Relaxed structures from a DFT study of SiH3SiHSiH3 adsorbed on Si-terminated tetragonal WSi2(112) precovered with 4.8 CH3 per nm²

They can include metastable forms and reference structures, such as a clean host or a free molecule. Learned potentials proposed many of the starting structures, and made any amorphous part.

A slab (C6H25Si63W24), relaxed in rev-vdW-DF2 with the first 48 atoms held:
118
Lattice="12.8777 0 0 -3.2607 9.6582 0 0 0 27.5" pbc="T T F"
Si 3.079 3.092 6
Si 9.518 3.092 6
Si -0.154 6.311 6
Si 6.285 6.311 6
Si 3.051 9.531 6
Si 9.49 9.531 6
Si 5.51 2.3 6.67
Si 11.949 2.3 6.67
Si 2.276 5.519 6.67
Si 8.715 5.519 6.67
Si -0.957 8.739 6.67
Si 5.482 8.739 6.67
W 1.479 1.485 7.322
W 7.918 1.485 7.322
W 4.685 4.705 7.322
W 11.124 4.705 7.322
W 1.451 7.924 7.322
W 7.89 7.924 7.322
Si 3.887 0.671 7.973
Si 10.326 0.671 7.973
Si 0.654 3.89 7.973
Si 7.093 3.89 7.973
Si 3.86 7.109 7.973
Si 10.299 7.109 7.973
Si 3.085 3.098 8.643
Si 9.524 3.098 8.643
Si -0.148 6.317 8.643
Si 6.29 6.317 8.643
Si 3.057 9.537 8.643
Si 9.496 9.537 8.643
W 5.493 2.283 9.294
W 11.932 2.283 9.294
W 2.26 5.503 9.294
W 8.699 5.503 9.294
W -0.973 8.722 9.294
W 5.465 8.722 9.294
Si 1.462 1.468 9.946
Si 7.901 1.468 9.946
Si 4.668 4.688 9.946
Si 11.107 4.688 9.946
Si 1.435 7.907 9.946
Si 7.874 7.907 9.946
Si 3.893 0.676 10.616
Si 10.332 0.676 10.616
Si 0.66 3.896 10.616
Si 7.099 3.896 10.616
Si 3.866 7.115 10.616
Si 10.304 7.115 10.616
W 6.284 6.31 11.227
W 3.061 9.539 11.249
W 3.087 3.103 11.262
W 9.522 3.1 11.257
W -0.146 6.321 11.253
W 9.496 9.541 11.257
Si 5.507 2.313 11.899
Si 11.946 2.308 11.889
Si 2.29 5.516 11.898
Si 8.691 5.516 11.905
Si -0.961 8.747 11.879
Si 5.487 8.71 11.903
Si 1.448 1.463 12.827
Si 7.895 1.457 12.798
Si 4.72 4.741 12.762
Si 11.084 4.685 12.806
Si 1.429 7.898 12.777
Si 7.838 7.883 12.79
W 3.907 0.685 13.123
W 10.35 0.683 13.139
W 0.67 3.917 13.134
W 10.316 7.145 13.131
W 7.118 3.904 13.154
W 3.884 7.141 13.153
Si -0.204 6.282 13.847
Si 3.011 9.495 13.843
Si 3.062 3.079 13.85
Si 9.474 3.055 13.879
Si 9.447 9.493 13.863
Si 6.073 6.115 14.428
Si 5.579 2.282 14.531
Si 11.976 2.364 14.514
Si 2.226 5.645 14.531
Si 8.58 5.725 14.451
Si 5.555 8.748 14.502
Si -0.881 8.771 14.499
H 4.745 5.066 16.243
C 5.676 5.649 16.246
C 5.486 2.078 16.424
C 12.058 2.324 16.413
C 2.057 5.63 16.437
C -0.793 8.778 16.397
C 5.36 9.064 16.372
H 8.423 0.482 16.494
H 10.846 5.593 16.565
H 4.789 1.266 16.678
H 0.199 2.031 16.715
H 6.469 5.022 16.679
H 1.018 5.407 16.723
Si 9.344 5.62 16.701
H 0.265 8.691 16.694
H 2.083 0.077 16.785
H 11.336 1.62 16.85
H 6.482 1.83 16.82
H -1.008 3.336 16.806
H 4.53 8.495 16.814
H 5.15 3.003 16.914
H 2.706 4.862 16.886
H 5.527 6.522 16.894
H 2.346 6.608 16.85
H -1.354 7.95 16.852
H 6.29 8.837 16.913
H 8.809 8.765 17
H 8.843 2.511 17.208
Si 8.824 7.57 17.905
Si 8.819 3.756 18.036
H 7.47 7.445 18.527
H 7.466 3.875 18.659
H 9.814 7.825 18.997
H 9.831 3.601 19.129

A slab (C6H25Si63W24), relaxed in rev-vdW-DF2 with the first 48 atoms held:
118
Lattice="12.8777 0 0 -3.2607 9.6582 0 0 0 27.5" pbc="T T F"
Si 3.079 3.092 6
Si 9.518 3.092 6
Si -0.154 6.311 6
Si 6.285 6.311 6
Si 3.051 9.531 6
Si 9.49 9.531 6
Si 5.51 2.3 6.67
Si 11.949 2.3 6.67
Si 2.276 5.519 6.67
Si 8.715 5.519 6.67
Si -0.957 8.739 6.67
Si 5.482 8.739 6.67
W 1.479 1.485 7.322
W 7.918 1.485 7.322
W 4.685 4.705 7.322
W 11.124 4.705 7.322
W 1.451 7.924 7.322
W 7.89 7.924 7.322
Si 3.887 0.671 7.973
Si 10.326 0.671 7.973
Si 0.654 3.89 7.973
Si 7.093 3.89 7.973
Si 3.86 7.109 7.973
Si 10.299 7.109 7.973
Si 3.085 3.098 8.643
Si 9.524 3.098 8.643
Si -0.148 6.317 8.643
Si 6.29 6.317 8.643
Si 3.057 9.537 8.643
Si 9.496 9.537 8.643
W 5.493 2.283 9.294
W 11.932 2.283 9.294
W 2.26 5.503 9.294
W 8.699 5.503 9.294
W -0.973 8.722 9.294
W 5.465 8.722 9.294
Si 1.462 1.468 9.946
Si 7.901 1.468 9.946
Si 4.668 4.688 9.946
Si 11.107 4.688 9.946
Si 1.435 7.907 9.946
Si 7.874 7.907 9.946
Si 3.893 0.676 10.616
Si 10.332 0.676 10.616
Si 0.66 3.896 10.616
Si 7.099 3.896 10.616
Si 3.866 7.115 10.616
Si 10.304 7.115 10.616
W 9.517 3.091 11.226
W 6.294 6.319 11.248
W 3.087 3.101 11.253
W -0.149 6.321 11.256
W 3.06 9.542 11.263
W 9.494 9.539 11.257
Si 5.523 2.296 11.898
Si 11.924 2.297 11.906
Si 2.272 5.527 11.879
Si 8.72 5.491 11.904
Si -0.96 8.747 11.889
Si 5.48 8.752 11.899
Si 1.438 1.465 12.807
Si 7.954 1.522 12.759
Si 4.661 4.678 12.778
Si 11.074 4.666 12.783
Si 1.421 7.903 12.828
Si 7.867 7.895 12.8
W 3.903 0.698 13.134
W 0.671 3.926 13.131
W 3.88 7.124 13.124
W 10.323 7.122 13.138
W 10.351 0.685 13.154
W 7.116 3.921 13.153
Si 3.029 3.062 13.848
Si 6.244 6.273 13.842
Si -0.198 6.275 13.863
Si 3.035 9.52 13.852
Si 9.446 9.493 13.879
Si 9.304 2.896 14.429
Si 5.458 2.427 14.532
Si 11.812 2.506 14.451
Si 8.795 5.522 14.502
Si 2.35 5.553 14.499
Si 5.554 8.718 14.533
Si -0.93 8.803 14.514
H 8.01 1.765 16.21
C 8.891 2.421 16.241
C 5.269 2.424 16.434
C 2.432 5.561 16.398
C 8.604 5.839 16.371
C 5.467 8.499 16.425
C -0.847 8.761 16.412
H 8.436 6.92 16.497
H 1.203 2.37 16.563
H 9.712 1.863 16.711
H 4.269 2.065 16.717
Si -0.298 2.397 16.7
H 3.489 5.484 16.699
H 4.725 7.729 16.677
H 0.173 8.473 16.714
H 2.218 0.112 16.808
H 5.409 3.447 16.821
H 1.876 4.728 16.849
H 7.757 5.291 16.81
H 2.036 6.514 16.785
H -1.565 8.051 16.848
H 6.452 8.181 16.802
H 6.019 1.776 16.911
H 8.649 3.286 16.872
H 9.525 5.584 16.914
H 5.2 9.435 16.934
H -0.835 5.541 17.015
H 8.816 8.945 17.188
Si -0.823 4.341 17.912
Si 12.05 0.526 18.024
H 10.698 4.209 18.526
H 10.694 0.641 18.642
H 0.162 4.59 19.011
H 0.179 0.364 19.12

A slab (C6H25Si63W24), relaxed in rev-vdW-DF2 with the first 48 atoms held:
118
Lattice="12.8777 0 0 -3.2607 9.6582 0 0 0 27.5" pbc="T T F"
Si 3.079 3.092 6
Si 9.518 3.092 6
Si -0.154 6.311 6
Si 6.285 6.311 6
Si 3.051 9.531 6
Si 9.49 9.531 6
Si 5.51 2.3 6.67
Si 11.949 2.3 6.67
Si 2.276 5.519 6.67
Si 8.715 5.519 6.67
Si -0.957 8.739 6.67
Si 5.482 8.739 6.67
W 1.479 1.485 7.322
W 7.918 1.485 7.322
W 4.685 4.705 7.322
W 11.124 4.705 7.322
W 1.451 7.924 7.322
W 7.89 7.924 7.322
Si 3.887 0.671 7.973
Si 10.326 0.671 7.973
Si 0.654 3.89 7.973
Si 7.093 3.89 7.973
Si 3.86 7.109 7.973
Si 10.299 7.109 7.973
Si 3.085 3.098 8.643
Si 9.524 3.098 8.643
Si -0.148 6.317 8.643
Si 6.29 6.317 8.643
Si 3.057 9.537 8.643
Si 9.496 9.537 8.643
W 5.493 2.283 9.294
W 11.932 2.283 9.294
W 2.26 5.503 9.294
W 8.699 5.503 9.294
W -0.973 8.722 9.294
W 5.465 8.722 9.294
Si 1.462 1.468 9.946
Si 7.901 1.468 9.946
Si 4.668 4.688 9.946
Si 11.107 4.688 9.946
Si 1.435 7.907 9.946
Si 7.874 7.907 9.946
Si 3.893 0.676 10.616
Si 10.332 0.676 10.616
Si 0.66 3.896 10.616
Si 7.099 3.896 10.616
Si 3.866 7.115 10.616
Si 10.304 7.115 10.616
W 9.517 3.091 11.227
W 6.294 6.319 11.249
W 3.087 3.101 11.253
W -0.149 6.321 11.256
W 3.059 9.542 11.261
W 9.495 9.539 11.257
Si 5.523 2.297 11.898
Si 11.925 2.298 11.905
Si 2.272 5.527 11.879
Si 8.72 5.491 11.904
Si -0.96 8.746 11.889
Si 5.479 8.752 11.898
Si 1.438 1.466 12.806
Si 7.953 1.522 12.764
Si 4.662 4.679 12.778
Si 11.071 4.663 12.793
Si 1.42 7.902 12.826
Si 7.867 7.896 12.798
W 3.903 0.698 13.133
W 0.672 3.926 13.131
W 3.879 7.125 13.123
W 10.322 7.122 13.139
W 10.351 0.685 13.153
W 7.117 3.922 13.154
Si 3.029 3.062 13.847
Si 6.243 6.277 13.844
Si 3.032 9.518 13.849
Si -0.198 6.274 13.863
Si 9.446 9.493 13.879
Si 9.31 2.897 14.427
Si 5.459 2.425 14.532
Si 11.817 2.503 14.45
Si 8.785 5.532 14.503
Si 2.353 5.552 14.498
Si 5.546 8.726 14.53
Si -0.929 8.803 14.514
H 7.958 1.946 16.292
C 8.938 2.441 16.254
C 5.282 2.406 16.437
C 2.444 5.56 16.396
C 8.588 5.843 16.373
C 5.436 8.539 16.424
C -0.849 8.764 16.412
H 8.35 6.912 16.496
H 9.69 1.74 16.643
H 1.206 2.373 16.561
H 4.244 2.172 16.717
Si -0.295 2.404 16.7
H 3.503 5.481 16.69
H 4.772 7.7 16.678
H 0.17 8.471 16.716
H 2.221 0.117 16.806
H 7.781 5.244 16.819
H 2.051 6.513 16.786
H -1.571 8.059 16.849
H 6.436 8.344 16.842
H 5.935 1.644 16.889
H 8.902 3.315 16.917
H 5.558 3.388 16.853
H 1.891 4.727 16.85
H 9.528 5.652 16.91
H 5.048 9.455 16.892
H -0.828 5.551 16.992
H 8.812 8.955 17.212
Si -0.806 4.359 17.901
Si 12.058 0.543 18.04
H 10.723 4.238 18.535
H 10.707 0.666 18.667
H 0.192 4.618 18.985
H 0.196 0.384 19.127

A slab (C6H25Si63W24), relaxed in rev-vdW-DF2 with the first 48 atoms held:
118
Lattice="12.8777 0 0 -3.2607 9.6582 0 0 0 27.5" pbc="T T F"
Si 3.079 3.092 6
Si 9.518 3.092 6
Si -0.154 6.311 6
Si 6.285 6.311 6
Si 3.051 9.531 6
Si 9.49 9.531 6
Si 5.51 2.3 6.67
Si 11.949 2.3 6.67
Si 2.276 5.519 6.67
Si 8.715 5.519 6.67
Si -0.957 8.739 6.67
Si 5.482 8.739 6.67
W 1.479 1.485 7.322
W 7.918 1.485 7.322
W 4.685 4.705 7.322
W 11.124 4.705 7.322
W 1.451 7.924 7.322
W 7.89 7.924 7.322
Si 3.887 0.671 7.973
Si 10.326 0.671 7.973
Si 0.654 3.89 7.973
Si 7.093 3.89 7.973
Si 3.86 7.109 7.973
Si 10.299 7.109 7.973
Si 3.085 3.098 8.643
Si 9.524 3.098 8.643
Si -0.148 6.317 8.643
Si 6.29 6.317 8.643
Si 3.057 9.537 8.643
Si 9.496 9.537 8.643
W 5.493 2.283 9.294
W 11.932 2.283 9.294
W 2.26 5.503 9.294
W 8.699 5.503 9.294
W -0.973 8.722 9.294
W 5.465 8.722 9.294
Si 1.462 1.468 9.946
Si 7.901 1.468 9.946
Si 4.668 4.688 9.946
Si 11.107 4.688 9.946
Si 1.435 7.907 9.946
Si 7.874 7.907 9.946
Si 3.893 0.676 10.616
Si 10.332 0.676 10.616
Si 0.66 3.896 10.616
Si 7.099 3.896 10.616
Si 3.866 7.115 10.616
Si 10.304 7.115 10.616
W 6.281 6.307 11.235
W 3.059 9.54 11.249
W 9.507 9.55 11.246
W 3.087 3.104 11.259
W 9.525 3.1 11.254
W -0.146 6.321 11.253
Si 5.506 2.314 11.895
Si 11.946 2.301 11.885
Si 2.289 5.516 11.895
Si 8.686 5.542 11.888
Si -0.961 8.743 11.877
Si 5.504 8.709 11.891
Si 1.453 1.464 12.799
Si 7.896 1.462 12.778
Si 4.713 4.737 12.786
Si 11.089 4.68 12.782
Si 1.427 7.898 12.779
Si 7.758 7.796 13.024
W 3.905 0.688 13.125
W 10.345 0.684 13.138
W 0.668 3.915 13.136
W 7.127 3.907 13.147
W 3.879 7.146 13.148
W 10.319 7.135 13.134
Si 3.053 3.073 13.846
Si 3.003 9.512 13.841
Si 9.445 9.476 13.832
Si 9.501 3.041 13.869
Si -0.194 6.274 13.851
Si 6.146 6.172 14.317
Si 5.568 2.311 14.521
Si 12.022 2.316 14.514
Si 8.79 5.503 14.458
Si 2.254 5.625 14.523
Si -0.852 8.739 14.496
Si 5.459 8.832 14.496
C 5.912 5.867 16.203
C 5.435 2.183 16.418
C 12.079 2.27 16.413
C 2.121 5.56 16.427
C -0.733 8.74 16.393
C 5.355 9.084 16.38
H 8.295 0.466 16.546
H 6.336 4.894 16.484
H 4.843 5.884 16.461
H 10.958 5.496 16.637
H 4.785 1.341 16.698
H 0.211 1.953 16.725
H 1.154 5.133 16.731
Si 9.453 5.548 16.738
H 0.334 8.732 16.668
H 2.078 0.002 16.799
H 11.339 1.576 16.837
H 5.011 3.109 16.837
H -0.972 3.281 16.813
H 2.922 4.932 16.847
H 6.404 6.642 16.807
H -1.219 7.867 16.849
H 6.43 2.034 16.865
H 2.218 6.573 16.85
H 4.635 8.405 16.861
H 8.865 8.701 16.901
H 6.342 8.965 16.85
H 8.849 2.473 17.324
Si 8.964 7.557 17.865
Si 8.838 3.744 18.114
H 7.663 7.456 18.594
H 7.466 3.928 18.677
H 10.025 7.88 18.869
H 9.8 3.587 19.25

A slab (C6H18Si60W24), relaxed in rev-vdW-DF2 with the first 48 atoms held:
108
Lattice="12.8777 0 0 -3.2607 9.6582 0 0 0 27.5" pbc="T T F"
Si 3.079 3.092 6
Si 9.518 3.092 6
Si -0.154 6.311 6
Si 6.285 6.311 6
Si 3.051 9.531 6
Si 9.49 9.531 6
Si 5.51 2.3 6.67
Si 11.949 2.3 6.67
Si 2.276 5.519 6.67
Si 8.715 5.519 6.67
Si -0.957 8.739 6.67
Si 5.482 8.739 6.67
W 1.479 1.485 7.322
W 7.918 1.485 7.322
W 4.685 4.705 7.322
W 11.124 4.705 7.322
W 1.451 7.924 7.322
W 7.89 7.924 7.322
Si 3.887 0.671 7.973
Si 10.326 0.671 7.973
Si 0.654 3.89 7.973
Si 7.093 3.89 7.973
Si 3.86 7.109 7.973
Si 10.299 7.109 7.973
Si 3.085 3.098 8.643
Si 9.524 3.098 8.643
Si -0.148 6.317 8.643
Si 6.29 6.317 8.643
Si 3.057 9.537 8.643
Si 9.496 9.537 8.643
W 5.493 2.283 9.294
W 11.932 2.283 9.294
W 2.26 5.503 9.294
W 8.699 5.503 9.294
W -0.973 8.722 9.294
W 5.465 8.722 9.294
Si 1.462 1.468 9.946
Si 7.901 1.468 9.946
Si 4.668 4.688 9.946
Si 11.107 4.688 9.946
Si 1.435 7.907 9.946
Si 7.874 7.907 9.946
Si 3.893 0.676 10.616
Si 10.332 0.676 10.616
Si 0.66 3.896 10.616
Si 7.099 3.896 10.616
Si 3.866 7.115 10.616
Si 10.304 7.115 10.616
W 6.28 6.31 11.232
W 3.086 3.103 11.267
W 9.52 3.099 11.258
W -0.153 6.32 11.26
W 3.06 9.541 11.253
W 9.494 9.53 11.263
Si 5.498 2.313 11.899
Si 11.945 2.314 11.887
Si 2.287 5.517 11.899
Si 8.722 5.48 11.873
Si -0.96 8.738 11.887
Si 5.477 8.709 11.906
Si 4.709 4.729 12.738
Si 7.847 7.969 12.657
Si 1.447 1.465 12.829
Si 7.893 1.459 12.779
Si 11.083 4.677 12.828
Si 1.428 7.897 12.783
W 3.904 0.682 13.131
W 10.343 0.695 13.135
W 0.672 3.913 13.132
W 7.105 3.903 13.169
W 3.891 7.134 13.159
W 10.318 7.149 13.166
Si 3.013 9.492 13.847
Si 3.053 3.077 13.863
Si 9.45 3.054 13.894
Si -0.198 6.287 13.857
Si 9.435 9.522 13.874
Si 8.346 5.97 14.209
Si 5.594 2.251 14.525
Si 11.932 2.408 14.503
Si 2.216 5.666 14.531
Si 5.926 6.071 14.489
Si 5.511 8.806 14.505
Si -0.961 8.861 14.513
C 5.709 5.628 16.336
C 5.566 2.096 16.433
C 11.939 2.407 16.406
H 5.023 4.774 16.413
C 2.059 5.659 16.432
C -0.985 8.848 16.415
C 5.434 9.07 16.394
H 8.588 0.495 16.566
H 5.427 1.042 16.715
H 1.179 5.082 16.75
H 2.094 0.212 16.782
H 11.22 1.685 16.818
H 0.072 2.158 16.767
H 11.686 3.416 16.768
H 6.671 5.326 16.779
H 1.955 6.698 16.785
H -1.758 8.174 16.811
H 0.001 8.527 16.788
H 6.506 2.467 16.868
H 4.732 2.671 16.863
H 2.956 5.232 16.904
H 5.29 6.459 16.919
H 4.59 8.549 16.868
H 6.375 8.745 16.864
